Relaxed structures from a DFT study of In on Hf's site near the interface of amorphous HfO2 on amorphous InGa3Zn2O8

They can include metastable forms and reference structures, such as a clean host or a free molecule. Learned potentials proposed many of the starting structures, and made any amorphous part.

A periodic cell (Ga30Hf39In11O160Zn20, net moment 1 μB), relaxed in r2SCAN:
260
Lattice="11 0 0 0 11 0 0 0 25.96" pbc="T T T"
O 6.389 8.479 0.105
Ga 0.87 4.834 0.184
O 0.617 1.314 0.383
Ga 1.809 9.345 0.551
O 4.296 10.996 0.652
O 4.536 5.659 0.768
O 0.457 8.103 0.885
Zn 4.731 1.906 0.95
O 10.263 5.835 0.975
O 3.43 8.474 0.963
In 9.737 2.391 1.082
O 7.611 9.985 1.27
Zn 7.22 0.882 1.697
O 1.827 5.496 1.674
O 7.199 5.812 1.71
Zn 7.055 7.855 1.834
In 9.83 9.752 1.809
O 1.077 10.367 1.953
Ga 1.414 1.283 2.131
O 6.196 2.596 2.148
Zn 5.693 4.543 2.067
Ga 4.496 9.761 2.077
O 3.159 2.025 2.185
Ga 0.521 6.753 2.287
O 8.966 7.817 2.339
O 9.287 0.765 2.432
O 0.579 3.006 2.395
In 3.491 6.747 2.417
Ga 8.906 5.542 2.525
O 8.886 3.656 2.552
Zn 2.639 3.838 2.709
O 5.246 8.055 2.864
O 5.787 0.044 2.98
O 1.726 7.825 3.174
O 4.242 4.892 3.396
O 3.374 10.154 3.498
Zn 7.534 2.839 3.641
O 10.582 5.771 3.562
Zn 4.073 1.006 3.703
Ga 1.535 9.64 3.734
Ga 0.175 4.045 3.901
O 10.318 9.608 3.978
O 1.169 0.744 4.069
O 8.169 6.023 4.271
In 10.083 0.759 4.492
In 9.044 7.931 4.494
Ga 6.746 10.63 4.476
O 1.901 4.271 4.571
Ga 5.424 7.858 4.724
O 7.09 8.866 4.706
O 8.022 0.963 4.926
O 3.49 6.902 4.892
O 10.237 2.94 5.033
O 6.595 3.541 5.109
Ga 3.474 5.05 5.171
O 3.682 1.96 5.267
Ga 7.216 5.172 5.55
O 1.633 9.317 5.6
O 5.905 6.422 5.731
O 5.872 0.235 5.977
In 1.905 1.218 6.018
Ga 2.765 8.019 6.143
Zn 5.052 2.887 6.186
O 9.743 7.879 6.449
O 4.581 8.683 6.362
O 10.808 0.305 6.545
Zn 0.017 9.3 6.678
Ga 7.461 1.104 6.766
Ga 10.444 3.379 6.804
O 4.071 4.52 6.849
Ga 4.749 10.374 7.122
O 1.051 2.624 7.316
O 10.543 5.127 7.296
O 7.949 5.173 7.268
O 3.04 0.009 7.402
Zn 5.667 7.222 7.426
O 6.312 2.312 7.576
O 9.084 2.295 7.564
Ga 9.124 6.601 7.624
O 2.035 7.424 7.72
O 8.316 10.738 7.772
Ga 9.932 0.607 8.205
O 7.417 7.634 8.233
Zn 0.933 5.867 8.284
O 5.786 10.397 8.623
In 7.695 3.595 8.675
O 0.394 9.817 8.656
Ga 4.207 4.659 8.785
O 4.551 6.648 8.892
Ga 7.453 9.409 8.857
Ga 2.201 10.329 8.905
Zn 1.773 2.652 9.02
O 3.772 2.859 9.149
Zn 5.466 1.528 9.183
O 10.211 6.894 9.207
Ga 2.856 7.383 9.456
O 6.016 4.614 9.587
O 2.375 5.458 9.603
O 3.468 9.171 9.578
O 1.951 0.77 9.972
O 9.914 0.998 10.034
Ga 10.724 8.689 10.017
O 7.182 2.038 10.083
O 8.951 9.325 10.129
In 6.331 6.633 10.198
O 8.872 4.156 10.438
O 6.433 8.823 10.486
O 1.343 7.838 10.602
Ga 9.565 5.867 10.677
Ga 4.875 9.884 10.677
O 4.841 0.707 10.788
O 1.139 3.14 10.761
Ga 8.313 0.923 11.013
Zn 0.493 0.449 11.146
In 3.312 1.996 11.213
O 8.159 6.854 11.187
Ga 1.85 4.802 11.421
Zn 7.218 3.465 11.543
O 3.551 4.026 11.688
O 10.983 5.325 11.688
Ga 7.961 8.798 11.692
O 5.079 6.692 11.871
O 0.09 9.607 11.856
In 10.27 3.147 12.02
O 7.697 10.673 12.21
O 4.53 9.377 12.395
O 8.347 2.1 12.498
Ga 4.736 5.07 12.531
Ga 1.144 8.046 12.496
O 10.972 1.293 12.817
O 2.116 6.327 12.822
O 2.803 0.937 12.928
O 6.247 4.136 12.97
Zn 5.699 8.062 13.2
O 1.287 3.724 13.33
O 10.595 7.414 13.404
O 7.604 8.238 13.385
Zn 10.373 10.408 13.467
Zn 3.466 10.226 13.638
O 9.709 4.203 13.809
Hf 0.252 5.527 13.873
Hf 7.409 0.805 14.084
Hf 1.551 1.939 14.103
O 2.113 8.627 14.059
O 4.305 5.247 14.378
Zn 8.925 7.45 14.546
O 5.72 2.028 14.694
Hf 3.183 6.931 14.713
O 8.924 10.681 14.73
Hf 5.753 4.022 15.039
O 4.921 7.95 14.975
O 0.541 10.816 15.048
O 8.453 2.14 15.332
O 6.126 10.619 15.271
O 1.663 5.677 15.369
O 3.016 2.438 15.497
O 3.31 10.577 15.533
O 7.339 5.07 15.588
O 10.073 5.961 15.613
O 0.374 2.222 15.749
Hf 9.143 4.087 15.81
Hf 9.934 0.859 16.102
Hf 4.598 1 16.11
O 7.95 7.893 16.163
Hf 1.567 9.473 16.153
Hf 6.165 8.87 16.435
O 2.699 7.682 16.604
O 10.993 8.123 16.702
O 5.407 3.939 17.018
Hf 1.822 3.003 17.149
O 10.96 4.137 17.06
Hf 0.69 6.223 17.085
O 10.119 10.395 17.495
O 5.942 1.208 17.609
O 5.474 7.186 17.551
O 8.441 4.28 17.718
Hf 9.136 8.504 17.747
Hf 6.853 5.635 17.8
O 9.511 1.848 17.876
O 3.488 1.886 17.89
O 4.942 9.711 17.94
O 7.492 9.709 17.905
O 2.142 10.118 17.889
O 2.186 4.834 18.018
Hf 3.683 8.083 18.44
O 1.029 1.795 18.556
O 8.238 6.854 18.683
Hf 5.271 2.848 18.798
Hf 10.055 3.659 18.899
O 10.751 5.776 18.907
O 1.652 7.52 18.983
Hf 10.078 0.435 19.244
Hf 6.406 10.948 19.221
Hf 2.67 0.509 19.321
O 6.073 4.772 19.41
O 10.135 8.45 19.549
O 3.834 6.463 19.68
O 6.915 2.096 19.79
Hf 1.78 5.631 19.927
O 4.623 0.94 19.985
O 3.238 9.427 20.093
O 8.372 10.812 20.117
O 0.771 10.799 20.181
O 0.721 3.914 20.33
O 8.854 4.537 20.264
O 4.18 3.453 20.427
Hf 9.464 6.509 20.45
O 9.847 2.095 20.462
Hf 0.973 8.78 20.52
O 6.15 9.763 20.944
O 2.35 1.63 21.122
Hf 4.74 5.328 21.183
Hf 7.617 3.258 21.273
O 0.408 6.798 21.271
O 8.054 7.691 21.314
Hf 0.546 2.303 21.534
O 2.656 5.597 21.753
Hf 8.119 9.627 21.791
Hf 4.375 9.055 21.873
O 10.293 9.461 21.942
Hf 4.193 2.027 22
O 6.644 4.904 21.965
O 5.302 7.186 22.008
O 2.28 8.444 22.164
O 6.217 2.157 22.494
O 9.134 5.721 22.484
O 4.199 10.986 22.498
O 8.688 2.82 22.94
O 4.24 3.983 22.905
Hf 7.223 6.673 22.952
O 0.465 3.479 23.14
Hf 1.633 6.766 23.09
O 0.433 0.934 23.227
O 7.212 8.715 23.495
O 8.694 10.775 23.466
Hf 10.686 10.148 23.746
Hf 9.647 4.379 23.88
O 3.151 1.718 24.01
O 0.323 8.196 23.999
O 4.336 8.981 23.976
Hf 7.072 2.222 24.388
O 5.827 5.925 24.436
O 3.057 6.341 24.436
O 0.293 5.787 24.534
Hf 3.924 10.86 24.544
O 6.064 0.339 24.646
Hf 1.268 2.178 24.666
O 8.468 6.578 24.75
Hf 4.137 4.529 24.792
O 1.909 10.28 24.949
O 8.042 3.909 25.089
Hf 7.512 10.008 25.082
O 5.412 3.008 25.396
Hf 10.171 7.346 25.41
In 4.632 7.473 25.356
O 10.666 3.488 25.54
O 2.33 3.806 25.484
O 9.592 9.435 25.523
Zn 7.176 5.467 25.8
O 8.173 1.249 25.887

A periodic cell (Ga30Hf39In11O160Zn20, charge +1), relaxed in r2SCAN:
260
Lattice="11 0 0 0 11 0 0 0 25.96" pbc="T T T"
O 6.567 8.341 0.115
Ga 0.866 4.834 0.191
O 0.598 1.279 0.39
Ga 1.869 9.326 0.543
O 4.182 0.073 0.612
O 4.545 5.665 0.767
Zn 4.698 1.943 0.913
O 0.459 8.123 0.895
O 3.509 8.482 0.937
O 10.219 5.856 1.039
O 6.498 9.555 1.001
In 9.749 2.322 1.087
Zn 7.214 0.977 1.694
O 1.819 5.498 1.673
O 7.244 5.7 1.703
In 10.022 9.752 1.837
Ga 4.65 9.79 1.971
O 1.187 10.364 1.957
Ga 1.459 1.296 2.128
Zn 5.67 4.53 2.092
Zn 7.019 7.616 2.106
O 3.177 2.062 2.194
O 6.132 2.618 2.178
Ga 0.536 6.746 2.311
O 8.898 8.018 2.304
O 9.235 0.654 2.394
O 0.575 2.988 2.405
In 3.509 6.753 2.418
Ga 8.937 5.396 2.534
O 8.876 3.536 2.573
Zn 2.665 3.858 2.727
O 5.949 0.056 2.916
O 5.251 7.975 2.906
O 1.765 7.834 3.154
O 4.246 4.924 3.412
O 3.526 10.152 3.441
O 10.588 5.742 3.576
Zn 4.129 1.02 3.675
Zn 7.505 2.781 3.687
Ga 1.682 9.659 3.739
Ga 0.224 4.022 3.931
O 10.393 9.607 4.009
O 1.226 0.734 4.055
O 8.148 6.06 4.192
In 10.126 0.748 4.497
In 9.072 7.955 4.473
Ga 6.804 10.626 4.478
O 1.935 4.272 4.582
O 7.101 8.856 4.699
Ga 5.405 7.865 4.766
O 8.061 0.984 4.917
O 3.49 6.916 4.934
O 10.274 2.923 5.045
O 6.589 3.579 5.102
Ga 3.497 5.069 5.198
O 3.725 1.951 5.25
Ga 7.245 5.199 5.529
O 1.716 9.347 5.597
O 5.924 6.426 5.748
O 5.908 0.241 5.955
In 1.948 1.223 6.023
Zn 5.069 2.897 6.199
Ga 2.797 8.028 6.201
O 9.788 7.873 6.419
O 4.612 8.692 6.391
O 10.851 0.309 6.532
Zn 0.059 9.306 6.642
Ga 7.501 1.106 6.776
Ga 10.476 3.373 6.822
O 4.082 4.518 6.864
Ga 4.789 10.395 7.124
O 7.997 5.177 7.233
O 1.091 2.623 7.318
O 10.583 5.126 7.297
O 3.08 0.029 7.414
Zn 5.709 7.219 7.45
O 6.343 2.316 7.565
O 9.114 2.288 7.567
Ga 9.161 6.612 7.614
O 8.362 10.725 7.747
O 2.035 7.449 7.753
Ga 9.976 0.588 8.209
O 7.461 7.64 8.225
Zn 0.953 5.868 8.313
O 0.411 9.841 8.645
O 5.836 10.425 8.612
In 7.722 3.608 8.663
Ga 4.226 4.668 8.801
O 4.568 6.656 8.898
Ga 7.483 9.415 8.852
Ga 2.228 10.341 8.911
Zn 1.799 2.656 9.03
Zn 5.493 1.539 9.184
O 3.8 2.865 9.157
O 10.236 6.908 9.201
Ga 2.879 7.395 9.48
O 6.045 4.627 9.577
O 2.398 5.469 9.619
O 3.499 9.183 9.577
O 1.975 0.778 9.982
O 9.934 1.002 10.034
Ga 10.745 8.709 10.013
O 7.205 2.054 10.073
O 8.969 9.337 10.126
In 6.349 6.638 10.213
O 8.886 4.173 10.429
O 6.447 8.828 10.476
O 1.362 7.86 10.607
Ga 9.581 5.883 10.671
Ga 4.896 9.891 10.691
O 4.873 0.712 10.791
O 1.144 3.149 10.758
Ga 8.329 0.933 11.007
Zn 0.512 0.467 11.153
In 3.344 1.997 11.219
O 8.178 6.869 11.188
Ga 1.86 4.801 11.434
Zn 7.228 3.476 11.535
O 3.564 4.029 11.69
O 10.995 5.341 11.687
Ga 7.974 8.811 11.689
O 5.083 6.704 11.871
O 0.101 9.623 11.855
In 10.275 3.158 12.01
O 7.705 10.684 12.202
O 4.539 9.386 12.404
O 8.354 2.111 12.492
Ga 4.744 5.081 12.53
Ga 1.151 8.063 12.5
O 10.98 1.309 12.822
O 2.124 6.343 12.828
O 2.816 0.949 12.935
O 6.257 4.149 12.966
Zn 5.706 8.069 13.208
O 1.299 3.746 13.321
O 10.6 7.432 13.406
O 7.608 8.251 13.381
Zn 10.372 10.42 13.463
Zn 3.469 10.232 13.644
O 9.716 4.212 13.803
Hf 0.251 5.543 13.868
Hf 7.409 0.814 14.075
Hf 1.56 1.963 14.094
O 2.117 8.638 14.068
O 4.305 5.254 14.374
Zn 8.927 7.47 14.543
O 5.72 2.036 14.682
Hf 3.182 6.934 14.714
O 8.92 10.691 14.725
Hf 5.749 4.028 15.031
O 4.918 7.959 14.979
O 0.529 10.809 15.052
O 8.455 2.152 15.324
O 6.122 10.63 15.276
O 1.659 5.681 15.369
O 3.023 2.462 15.494
O 3.307 10.59 15.541
O 7.328 5.085 15.587
O 10.067 5.976 15.608
O 0.389 2.216 15.748
Hf 9.131 4.105 15.795
Hf 9.932 0.866 16.093
Hf 4.593 1.016 16.098
Hf 1.564 9.478 16.149
O 7.942 7.912 16.159
Hf 6.158 8.878 16.435
O 2.689 7.681 16.61
O 10.988 8.131 16.709
O 5.404 3.94 17.015
O 10.948 4.141 17.049
Hf 1.816 3.01 17.144
Hf 0.681 6.229 17.076
O 10.105 10.403 17.495
O 5.923 1.211 17.612
O 5.464 7.189 17.552
O 8.431 4.283 17.71
Hf 9.128 8.512 17.742
Hf 6.838 5.637 17.795
O 3.471 1.89 17.888
O 9.502 1.854 17.873
O 7.482 9.715 17.911
O 2.141 10.114 17.895
O 2.17 4.836 18.023
O 4.938 9.708 17.966
Hf 3.671 8.084 18.438
O 1.012 1.807 18.562
O 8.232 6.857 18.672
Hf 5.254 2.856 18.791
Hf 10.04 3.662 18.883
O 10.743 5.779 18.904
O 1.637 7.524 18.994
Hf 10.063 0.443 19.237
Hf 6.38 10.946 19.211
Hf 2.641 0.519 19.312
O 6.053 4.776 19.409
O 10.116 8.462 19.562
O 3.817 6.463 19.682
O 6.891 2.097 19.791
Hf 1.763 5.635 19.925
O 4.595 0.946 19.992
O 3.213 9.41 20.113
O 8.354 10.818 20.113
O 8.83 4.538 20.247
O 0.753 10.799 20.174
O 0.692 3.927 20.347
O 4.143 3.461 20.412
Hf 9.453 6.502 20.43
O 9.818 2.102 20.469
Hf 0.964 8.786 20.523
O 6.135 9.762 20.954
O 2.311 1.64 21.125
Hf 4.717 5.327 21.171
Hf 7.615 3.252 21.261
O 0.381 6.81 21.28
O 8.039 7.68 21.301
Hf 0.513 2.324 21.54
O 2.627 5.621 21.762
Hf 8.117 9.615 21.751
Hf 4.358 9.051 21.866
Hf 4.164 2.021 21.968
O 6.624 4.893 21.961
O 5.291 7.179 22.009
O 10.279 9.489 21.959
O 2.239 8.457 22.213
O 6.191 2.165 22.487
O 9.118 5.697 22.472
O 4.142 10.979 22.477
O 4.21 3.981 22.889
Hf 7.21 6.644 22.921
O 8.659 2.823 22.956
Hf 1.574 6.774 23.091
O 0.397 0.936 23.245
O 0.43 3.491 23.166
O 7.215 8.702 23.473
O 8.659 10.79 23.467
Hf 10.652 10.153 23.765
Hf 9.611 4.389 23.911
O 3.109 1.729 23.995
O 0.205 8.191 24.038
O 4.376 8.99 23.992
Hf 7.046 2.195 24.36
O 5.812 5.923 24.433
O 3.01 6.322 24.434
Hf 3.866 10.87 24.517
O 6.006 0.331 24.571
O 0.249 5.802 24.593
Hf 1.237 2.187 24.667
O 8.45 6.489 24.74
Hf 4.106 4.515 24.765
O 1.867 10.231 24.921
Hf 7.458 10.016 24.982
O 8.048 3.825 25.151
In 4.592 7.439 25.32
O 5.405 3.014 25.366
O 2.318 3.795 25.498
Hf 10.085 7.351 25.47
O 10.652 3.486 25.577
O 9.453 9.452 25.627
Zn 7.131 5.386 25.788
O 8.075 1.114 25.917

A periodic cell (Ga30Hf39In11O160Zn20, charge -1), relaxed in r2SCAN:
260
Lattice="11 0 0 0 11 0 0 0 25.96" pbc="T T T"
O 6.242 8.506 0.101
Ga 0.881 4.837 0.176
O 0.638 1.33 0.391
Ga 1.807 9.366 0.548
O 4.263 10.994 0.653
O 4.526 5.605 0.753
O 0.445 8.133 0.883
Zn 4.778 1.876 0.972
O 10.297 5.837 0.95
O 3.406 8.461 0.952
In 9.751 2.429 1.091
O 7.773 9.965 1.343
Zn 7.314 0.838 1.722
O 1.834 5.511 1.667
O 7.186 5.836 1.711
Zn 7.075 7.943 1.776
In 9.83 9.78 1.83
Ga 4.512 9.731 2.046
O 1.077 10.378 1.963
Ga 1.424 1.293 2.135
O 6.232 2.596 2.146
Zn 5.703 4.54 2.059
O 3.177 2.025 2.189
Ga 0.521 6.774 2.277
O 0.615 3.033 2.389
In 3.497 6.741 2.392
O 9.01 7.746 2.357
O 9.38 0.858 2.475
Ga 8.902 5.617 2.526
O 8.926 3.723 2.559
Zn 2.641 3.84 2.704
O 5.236 8.036 2.864
O 5.793 0.024 2.96
O 1.734 7.83 3.173
O 4.244 4.89 3.398
O 3.392 10.138 3.485
Zn 7.566 2.873 3.608
O 10.602 5.794 3.565
Zn 4.084 0.985 3.685
Ga 1.56 9.641 3.729
Ga 0.164 4.063 3.883
O 10.305 9.62 3.996
O 1.194 0.748 4.082
O 8.193 6.021 4.309
In 10.101 0.777 4.498
In 9.044 7.939 4.497
Ga 6.749 10.616 4.455
O 1.895 4.252 4.585
Ga 5.42 7.84 4.712
O 7.082 8.852 4.72
O 8.032 0.933 4.935
O 3.48 6.889 4.904
O 10.243 2.953 5.032
O 6.638 3.523 5.116
Ga 3.465 5.041 5.165
O 3.712 1.95 5.256
Ga 7.221 5.169 5.558
O 1.635 9.316 5.601
O 5.895 6.406 5.731
O 5.873 0.219 5.967
In 1.925 1.25 6.01
Ga 2.758 8.011 6.141
Zn 5.076 2.889 6.16
O 4.574 8.674 6.366
O 9.737 7.893 6.463
O 10.819 0.32 6.561
Ga 7.452 1.089 6.749
Zn 0.011 9.318 6.661
Ga 10.452 3.387 6.797
O 4.077 4.504 6.847
Ga 4.745 10.369 7.108
O 1.068 2.649 7.312
O 10.538 5.134 7.298
O 7.94 5.179 7.286
O 3.042 0.02 7.401
Zn 5.66 7.225 7.416
O 6.315 2.301 7.572
O 9.097 2.306 7.569
Ga 9.125 6.603 7.621
O 2.034 7.419 7.724
O 8.311 10.745 7.784
Ga 9.926 0.62 8.204
O 7.406 7.635 8.237
Zn 0.934 5.865 8.28
O 5.776 10.392 8.62
In 7.696 3.585 8.669
O 0.396 9.808 8.658
Ga 4.212 4.649 8.773
O 4.549 6.639 8.888
Ga 7.448 9.41 8.855
Ga 2.199 10.327 8.893
Zn 1.772 2.647 9.022
Zn 5.464 1.518 9.175
O 3.772 2.854 9.157
O 10.207 6.891 9.212
Ga 2.855 7.377 9.456
O 6.016 4.604 9.59
O 2.371 5.452 9.604
O 3.462 9.167 9.577
O 1.95 0.765 9.97
O 9.912 0.994 10.038
Ga 10.723 8.682 10.011
O 7.181 2.028 10.079
O 8.949 9.318 10.129
In 6.33 6.629 10.185
O 8.87 4.147 10.44
O 6.43 8.822 10.486
O 1.341 7.83 10.604
Ga 9.56 5.859 10.675
Ga 4.871 9.882 10.671
O 4.843 0.704 10.789
O 1.133 3.135 10.76
Ga 8.311 0.916 11.014
Zn 0.493 0.439 11.143
In 3.31 1.991 11.213
O 8.152 6.845 11.185
Ga 1.844 4.798 11.417
Zn 7.207 3.458 11.532
O 3.541 4.019 11.698
O 10.979 5.32 11.688
Ga 7.96 8.79 11.689
O 5.076 6.689 11.86
O 0.085 9.601 11.857
In 10.262 3.14 12.019
O 7.7 10.665 12.212
O 4.527 9.375 12.39
O 8.335 2.096 12.497
Ga 4.731 5.069 12.525
Ga 1.137 8.039 12.495
O 10.96 1.285 12.811
O 2.111 6.318 12.823
O 2.789 0.927 12.921
O 6.239 4.132 12.959
Zn 5.694 8.057 13.194
O 1.273 3.712 13.332
O 10.588 7.406 13.403
O 7.599 8.228 13.382
Zn 10.362 10.404 13.466
Zn 3.462 10.219 13.636
O 9.699 4.198 13.805
Hf 0.246 5.519 13.874
Hf 7.401 0.798 14.084
Hf 1.538 1.926 14.104
O 2.108 8.621 14.053
O 4.303 5.246 14.373
Zn 8.916 7.437 14.549
O 5.71 2.022 14.685
Hf 3.175 6.926 14.713
O 8.918 10.674 14.732
Hf 5.75 4.016 15.032
O 4.912 7.947 14.966
O 0.537 10.819 15.044
O 8.442 2.133 15.332
O 6.119 10.613 15.264
O 1.654 5.673 15.369
O 3.001 2.429 15.491
O 3.305 10.572 15.528
O 7.336 5.062 15.578
O 10.064 5.954 15.61
O 0.354 2.224 15.743
Hf 9.14 4.077 15.812
Hf 9.925 0.854 16.107
Hf 4.59 0.998 16.11
O 7.937 7.884 16.162
Hf 1.558 9.47 16.152
Hf 6.152 8.865 16.436
O 2.692 7.682 16.599
O 10.982 8.119 16.694
O 5.395 3.923 17.002
Hf 1.812 3.001 17.148
O 10.952 4.135 17.06
Hf 0.681 6.22 17.091
O 5.461 7.18 17.541
O 10.108 10.389 17.495
O 5.937 1.2 17.602
O 8.431 4.274 17.711
Hf 9.124 8.498 17.746
Hf 6.846 5.634 17.793
O 9.499 1.841 17.877
O 3.482 1.883 17.882
O 4.929 9.704 17.93
O 7.482 9.704 17.901
O 2.123 10.127 17.878
O 2.177 4.833 18.013
Hf 3.67 8.078 18.443
O 1.024 1.794 18.546
O 8.223 6.85 18.679
Hf 5.267 2.843 18.795
Hf 10.048 3.654 18.905
O 10.735 5.773 18.902
O 1.637 7.516 18.972
Hf 6.398 10.945 19.227
Hf 10.055 0.423 19.253
Hf 2.663 0.508 19.322
O 6.051 4.775 19.387
O 10.122 8.443 19.539
O 3.82 6.465 19.68
O 6.911 2.095 19.783
Hf 1.766 5.627 19.93
O 4.62 0.934 19.971
O 3.221 9.434 20.076
O 8.354 10.806 20.125
O 0.755 10.797 20.178
O 0.713 3.905 20.32
O 8.843 4.53 20.261
O 4.177 3.445 20.42
O 9.843 2.089 20.457
Hf 9.446 6.504 20.459
Hf 0.954 8.775 20.518
O 6.133 9.753 20.935
O 2.348 1.623 21.117
Hf 4.734 5.321 21.188
Hf 7.612 3.242 21.286
O 0.396 6.788 21.263
O 8.04 7.685 21.315
Hf 0.542 2.29 21.538
O 2.646 5.582 21.745
Hf 8.086 9.623 21.821
O 6.641 4.895 21.942
Hf 4.355 9.051 21.872
O 10.264 9.45 21.935
Hf 4.197 2.027 22.007
O 5.286 7.178 22.007
O 2.27 8.428 22.13
O 6.225 2.139 22.493
O 9.124 5.716 22.485
O 4.213 10.99 22.489
O 8.707 2.806 22.932
O 4.245 3.976 22.896
Hf 7.213 6.665 22.967
O 0.477 3.473 23.128
Hf 1.636 6.756 23.092
O 0.411 0.93 23.224
O 7.195 8.692 23.507
O 8.658 10.764 23.476
Hf 10.651 10.143 23.741
Hf 9.652 4.372 23.876
O 4.27 8.976 23.944
O 3.156 1.713 23.993
O 0.346 8.201 23.986
Hf 7.104 2.187 24.404
O 5.829 5.885 24.419
O 3.06 6.319 24.423
O 0.296 5.781 24.507
Hf 3.934 10.854 24.543
O 6.074 0.311 24.683
Hf 1.275 2.163 24.666
Hf 4.158 4.502 24.804
O 8.467 6.593 24.758
O 1.904 10.309 24.951
O 8.033 3.922 25.058
Hf 7.483 9.94 25.174
In 4.628 7.462 25.326
O 5.424 2.973 25.388
Hf 10.186 7.349 25.398
O 10.675 3.489 25.526
O 2.33 3.798 25.475
O 9.586 9.402 25.474
Zn 7.176 5.473 25.808
O 8.214 1.286 25.892
